First-principles data

According to r2SCAN+U, NpMo2O6 (space group P42/mnm) has a g(EF) of 0.19 per eV per atom.
At the DFT-r2SCAN level, NbV₅Sb₂ (space group P4̄m2) shows a color coordinate L* of 82, a redness (a*) of 1, a CIELAB b* of 1 and a CIELAB chroma of 1.